According to r2SCAN, As2 Na8 Te1 (Immm, no. 71) has a volume of 24.7 Å³/atom. At the r2SCAN level, the (101) surface of CePd2Al2 (P4/nmm) shows a work function of 3.17 eV. According to r2SCAN+U, Fe15 O16 (P1, no. 1) has an energy of formation of -1.43 eV/atom. At the r2SCAN level, MoRu2 (C2/m) shows a lowest plasma frequency of any direction of 4.98 eV, a highest plasma frequency of any direction of 6.33 eV, a plasma frequency along a of 5.11 eV, a plasma frequency along b of 6.33 eV, a plasma frequency along c of 5.19 eV and a root-mean-square Fermi velocity of 4.74 10⁵ m/s. At the r2SCAN+DMFT at 600 K with a fixed double counting, paramagnetic level, Co4 Ge3 In1 (R3, no. 146) shows a paramagnet's gap by DMFT of 0.0 eV, a largest instantaneous local moment along one axis by DMFT of 1.39 μB and a paramagnet's largest lasting local moment along one axis by DMFT of 0.27 μB. According to r2SCAN, O2 Po1 (110) (Fm-3m, no. 225) (remark: perhaps lowered by a distortion) has a surface energy of 0.58 J/m2. According to r2SCAN+U, SrVO3 (P4/mbm) has an energy of formation of -2.95 eV/atom. According to HSE06, CaS (F-43m) has a calculated least direct gap of 4.75 eV, a density of 1.93 g/cm³ and an energy above competing phases of 286 meV/atom. Measurements on CaS (NaCl structure, Fm-3m) find a smallest direct gap of 5.34 eV (2 K, at X). Measurements on CaS (rock salt, Fm-3m) find a density of 2.602 g/cm³ (298 K, X-ray density). According to r2SCAN, S4 Sn3 Sr1 (Pm, no. 6) has an energy of formation of -0.95 eV/atom. According to HSEsol, LiAlTe2 (I-42d) has an energy of formation of -0.84 eV/atom. At the r2SCAN level, Cd1 I6 Mn2 (P-31m, no. 162) shows a magnetisation μ0M in r2SCAN of 0.00 T. At the r2SCAN level, Ca2Cu2Sn (Cmmm) shows a net moment of 0.00 μB/atom.